Simulation summary

formula; symmetry; case; method; remark; result
BiSbTe3; No. 160; neutral Bi vacancy, 35-atom simulation cell; PBE+D3(BJ); -; "mean radial displacement of the defect's first coordination shell (positive outward) -0.051 Å; largest host-atom relaxation distance 0.154 Å"
MoReS2Te2; Cm; -; r2SCAN+rVV10; -; mean density of states in a window of roughly ±0.2 eV centred on E_F 0.394 states/eV per atom
MnPO4; Cmcm; -; PBE; -; magnetic moment per atom 0.7 Bohr magnetons per atom
KBiS2; -; slab cut parallel to the (11-20) plane, roughly 10 angstroms thick; r²SCAN; -; ionization energy 4.5 eV
GeSi2N4; No. 9; neutral Si vacancy (site 1 of 2), pure-element reservoirs, 28-atom supercell; RPBE+D3; doubtful: it includes the strain energy of another functional's geometry; formation enthalpy 9.5 eV
ordered Mg0.8Zn0.2O (001); No. 71; d_slab = 22.6 Å; HSE06@PBE; -; ionization energy 6.0 eV
W3Re (010); No. 71; d_slab = 4.4 Å; PBEsol; -; electron work function 4.7 eV
CdZn2S3; No. 119; -; PBE+U; -; calculated band gap E_g 1.7 eV
tetragonal SrMoO4; -; neutral Sr vacancy, 24-atom simulation cell; PBE; -; "mean radial displacement of the defect's first coordination shell (positive outward) 0.116 Å; largest host-atom relaxation distance 0.328 Å"
WS3; No. 130; two-dimensional crystal, thickness of 3 layers; HSE06; -; calculated direct gap E_g,dir 1.580 eV
HfTiSe4; P21/m; (010) surface, 7.7 Å film; LDA; doubtful: it includes the strain energy of another functional's geometry; γ_surf 0.7 J/m²
LaCo4Zn; No. 187; -; optB88-vdW; -; magnetic moment per atom 0.7 Bohr magnetons per atom